DFT results

Formula	System	Method	Remark	Result
amorphous In-Zn-O with In:Zn = 5:1	In atom (bonded to 6 O at 2.11 to 2.28 Å), pristine, quenched model 6	HSE06 on r2SCAN geometries	such values missed their lab check, which had only other elements; a learned potential made the glass	quadrupole coupling C_Q of ¹¹⁵In 186 MHz
amorphous In-Ga-Zn oxide (In:Ga:Zn = 4:1:1)	In atom (bonded to 6 O; 3.92 Å from the defect) at an O vacancy (charge 0; the missing O was bonded to 2 In, 1 Ga and 1 Zn; nearest metals Zn at 1.7 Å, Ga at 2.0 Å, In at 2.4 Å, In at 2.6 Å and Ga at 3.2 Å)	DFT-r2SCAN	such values missed their lab check, which had only other elements; a learned potential made the glass	quadrupole coupling C_Q of ¹¹⁵In 138 MHz; field-gradient asymmetry η 0.57
amorphous In-Ga-Zn-O (In:Ga:Zn = 10:1:1)	In atom (with a share of the trapped electrons; neighbours O at 2.00, 2.17, 2.30 and 2.65 Å; nearest metal In at 2.88 Å; 4.3 Å from the defect) at interstitial H (charge -1; as a hydroxyl; nearest metals In at 2.7 Å, In at 2.8 Å, In at 2.8 Å, In at 3.0 Å and In at 3.0 Å)	LAK on r2SCAN geometries	such values missed their lab check, which had only other elements; a learned potential made the glass; metals trap two of the electrons, and in HSE06 such forms are almost never as stable as charge +1; includes a lasting rearrangement of the glass; the sign means little, as η is near 1	quadrupole coupling C_Q of ¹¹⁵In -339 MHz; field-gradient asymmetry η 0.91
amorphous In-Ga-Zn oxide (In:Ga:Zn = 2:1:3)	In atom (neighbours O at 2.07, 2.07, 2.12, 2.13 and 2.19 Å; nearest metal Zn at 2.92 Å; 2.51 Å from the defect) at interstitial H (charge +1; as a hydroxyl; nearest metals Ga at 2.5 Å, In at 2.5 Å, Ga at 2.8 Å, Zn at 2.9 Å and In at 2.9 Å)	HSE06 on r2SCAN geometries	such values missed their lab check, which had only other elements; a learned potential made the glass	quadrupole coupling C_Q of ¹¹⁵In 282 MHz; field-gradient asymmetry η 0.18
amorphous In-Zn-O with In:Zn = 2:1	In atom (bonded to 5 O; to 6 O without the defect; 2.57 Å from the defect) at interstitial H (charge +1; as a hydroxyl; nearest metals Zn at 2.5 Å, In at 2.6 Å, In at 2.7 Å, In at 3.1 Å and Zn at 3.1 Å)	DFT-r2SCAN	such values missed their lab check, which had only other elements; a learned potential made the glass; includes a lasting rearrangement of the glass	quadrupole coupling C_Q of ¹¹⁵In -189 MHz; field-gradient asymmetry η 0.16
a-In2O3	In atom (bonded to 5 O; 3.33 Å from the defect) at interstitial H (charge -1; as H on metal; nearest metals In at 2.0 Å, In at 2.1 Å, In at 2.4 Å, In at 2.8 Å and In at 3.3 Å)	LAK on r2SCAN geometries	such values missed their lab check, which had only other elements; a learned potential made the glass; usually not the lowest form at this charge	quadrupole coupling C_Q of ¹¹⁵In 210 MHz
amorphous In-Ga oxide (In:Ga = 2:1)	In atom (bonded to 5 O; 3.25 Å from the defect) at an O vacancy holding one H (charge -1; as H on metal; the missing O was bonded to 1 In and 2 Ga; nearest metals In at 1.7 Å, Ga at 1.9 Å, Ga at 2.4 Å, In at 3.2 Å and Ga at 3.4 Å)	HSE06 on r2SCAN geometries	such values missed their lab check, which had only other elements; a learned potential made the glass; it may ionize in a larger cell; metals trap two of the electrons, and in HSE06 such forms are almost never as stable as charge +1	quadrupole coupling C_Q of ¹¹⁵In -184 MHz
amorphous In-Zn-O with In:Zn = 1:1	In atom (bonded to 5 O; 2.58 Å from the defect) at interstitial H (charge +1; as a hydroxyl; nearest metals In at 2.6 Å, In at 2.7 Å, In at 2.7 Å, In at 2.8 Å and In at 2.9 Å)	LAK on r2SCAN geometries	such values missed their lab check, which had only other elements; a learned potential made the glass	quadrupole coupling C_Q of ¹¹⁵In -118 MHz